First-principles data

## aqueous oxidation of the Ge-Si bond of GeH2-Si on an edge of a ten-atom cage cut from silicon and capped with H, as on a (100) face, with Si elsewhere (a cluster model of SiGe) by H2O2, 3 further explicit waters, etchant at 1 mol/L, multistep oxidation
ωB97M-V/SMD//B3LYP-D4 results
remark: this method missed its lab check; in ωB97M-V/SMD it lies below a neighboring minimum, so is no barrier from that side
Gibbs energy of the first transition state relative to the separated reactants (Si-O forms and 2 H transfers, 25 °C): 97.1 kJ/mol

## vtms adsorbed on Al/Cu-terminated η2-CuAl(001) (axes b < c < a), vtms: vinyltrimethylsilane, SiC5H12
rev-vdW-DF2 results
zero-point energy change on adsorption: -0.01 eV
net Bader charge on the adsorbate: -1.35 e
work function change on adsorption (one adsorbate per 1.23 nm²): 0.17 eV
highest harmonic wavenumber of the adsorbate: 3012 cm-1

## NiSi2 (Fm-3m), Sn migration by the vacancy mechanism, on Si's site, paired with a vacancy of Si
RPBE on r2SCAN geometries results
remark: the same calculation in r2SCAN missed its lab check; an upper bound
activation energy of diffusion at a fixed vacancy concentration: 0.85 eV

## Ru(10$\bar{1}$0) with 1.1 Cl/nm² on the terrace, etch step *RuOCl2 + *Cl → RuOCl3(g) (the Ru is an adatom, and takes Cl from the terrace), 0.92 nm² cell
RPBE//r2SCAN+rVV10 results
remark: not checked against measurements; its electronic state is in doubt; r2SCAN+rVV10's magnetism here may be an artefact; the open-shell product is less sure
reaction energy (to the separated products): 5.79 eV
desorption energy of the gaseous product: 5.23 eV

## an N dangling bond (backed by two Si) with Se in place of the N near the interface of Si3N4 on the polar faces of Al0.25Ga0.75N, 3.3 Å into the amorphous Si3N4 from interface 1, the metal face, (0001), of Al0.25Ga0.75N against Si3N4
HSE results
remark: one site in one model; a metastable level; includes a wider rearrangement of the stack; this method missed its lab check
transition level above valence band of Al0.25Ga0.75N (-1/-2): 3.71 eV

## subsurface interstitial C beneath the ferromagnetic Co(0001) surface, 2.1 C atoms/nm², most stable site 2.15 to 4.3 Å deep
BEEF-vdW on rescaled rev-vdW-DF2 geometries results
remark: the same calculation in rev-vdW-DF2 missed its lab check on pure metals
absorption energy (C taken from gaseous CH4 minus 2 H2, negative if exothermic): 2.22 eV
energy relative to C on the surface: 0.08 eV

## amorphous In-Ga-Zn oxide (In:Ga:Zn = 3:1:1), H atom (of a hydroxyl; nearest O at 0.973 and 2.11 Å; its O has Zn at 1.98 Å (which has 4 O), In at 2.10 Å (5 O)) at interstitial H (charge +1; as a hydroxyl; nearest metals Zn at 2.4 Å, In at 2.6 Å, In at 2.7 Å, In at 2.8 Å and In at 3.4 Å)
r²SCAN results
remark: such values missed their lab check, which had only other elements; a learned potential made the glass
quadrupole coupling C_Q of ²H: 0.273 MHz
field-gradient asymmetry η: 0.09

## amorphous In-Ga-O with In:Ga = 2:1, O atom (bonded to 3 In and 1 Ga at 1.94 to 2.32 Å), defect-free, quenched sample 6
r²SCAN results
remark: such values missed their lab check; a learned potential made the glass
quadrupole coupling C_Q of ¹⁷O: -2.67 MHz
field-gradient asymmetry η: 0.83

## short-circuited RuAl(001)/Ga$_{0.67}$Sc$_{0.33}$N(0001)/RuAl(001) capacitor with a wurtzite film and Al-terminated electrodes, 8 cation planes thick, ordered alloy with zigzag chains of the rarer cation, CsCl-type RuAl strained to fit the film, abrupt single-domain model, at the interface that the polarization points toward
r2SCAN+rVV10 results
remark: not checked against measurements
areal density of contacts from the film's Ga to the electrode's Ru: 2.3 per nm²
shortest length of contacts from the film's Ga to the electrode's Ru: 2.97 Å
mean length of contacts from the film's Ga to the electrode's Ru: 2.97 Å
areal density of contacts from the film's Sc to the electrode's Al: 11.7 per nm²
shortest length of contacts from the film's Sc to the electrode's Al: 2.97 Å
mean length of contacts from the film's Sc to the electrode's Al: 3.21 Å

## amorphous Ga-Zn oxide (Ga:Zn = 1:1), O atom (neighbours Ga at 1.81 Å (which has 4 O), Zn at 1.87 Å (3 O), Zn at 1.93 Å (4 O); 3.08 Å from the defect) at an O vacancy (charge +2; the missing O was bonded to 3 Ga; nearest metals Ga at 1.8 Å, Ga at 2.2 Å, Ga at 2.5 Å, Zn at 2.9 Å and Zn at 3.8 Å)
r²SCAN results
remark: not checked against measurements; a learned potential made the glass; includes a lasting rearrangement of the glass; without the cell's charged background, about 0.2 eV higher per unit of positive charge; with the core hole its sign may differ
initial-state O 1s binding-energy shift (relative to its element's mean in the defect-free film): -0.06 eV
initial-state O 1s binding-energy shift (relative to the same atom without the defect): 0.68 eV

## amorphous In-Zn-O with In:Zn = 5:1, In atom (bonded to 6 O; 3.34 Å from the defect) at interstitial H (charge -1; as H on metal; nearest metals Zn at 1.8 Å, In at 2.0 Å, In at 3.3 Å, In at 3.3 Å and In at 3.4 Å)
r²SCAN results
remark: not checked against measurements; a learned potential made the glass; usually not the lowest form at this charge; without the cell's charged background, about 0.2 eV higher per unit of positive charge; with the core hole its sign may differ
initial-state In 1s binding-energy shift (relative to its element's mean in the defect-free film): 0.09 eV
initial-state In 1s binding-energy shift (relative to the same atom without the defect): 0.05 eV

## gas-phase dissociative ionization e⁻ + ScEt2(OH) → ScEt(OH) + C2H5⁺ + 2 e⁻
ωB97M-V//ωB97X-D3(BJ) results
remark: not checked against measurements
thermochemical threshold energy at 0 K: 10.83 eV

## Lu-doped tetragonal (P42/nmc) ZrO$_{2}$ with Lu on 6.25% of cation sites and compensating vacancies on 1.56% of O sites, clamped to the polar phase's (111) plane at 0% biaxial strain, in its own lowest orientation, one quasi-random Zr30Lu2O63 cell
r2SCAN+rVV10 results
mean bond length of Lu: 2.283 Å

## sinoite (N$_{2}$OSi$_{2}$), pair made of a P dopant on a Si site and a P dopant on a Si site, charge 0, atom: P with 1 O at 1.61 Å and 2 N at 1.76 to 1.78 Å, part of the defect
PBEsol ΔSCF on r2SCAN geometries results
remark: such values missed their lab check, which had only other elements
core-level P 2p binding-energy shift (relative to P on Si's site at charge +1): -3.09 eV

## bare GaAs(110) following hydrogen adsorption, 13.3 × 10¹⁴ cm⁻² H added, reaction 1/2 H2(g) → H(surface), 1.35 nm² cell
rev-vdW-DF2//r2SCAN+rVV10 results
remark: r2SCAN+rVV10 missed its lab check on metals; a rebuilt layer, which a real surface needn't reach
mean reaction energy (from zero up to this coverage): 0.07 eV
mean reaction energy (from 11.8 per nm² up to this coverage): 0.32 eV

## clean (0001) face of α-Al$_{2}$O$_{3}$, recoil ejection of O from the surface, kick 50° from the outward normal at a random open azimuth to the O atom, which has 3 O-Al bonds to the surface and lies 0.14 Å below the highest atom, 1.37 nm² cell at 0 K
r²SCAN results
remark: not checked against measurements
frozen-atom removal energy (to take neutral O far away with every atom frozen): 9.41 eV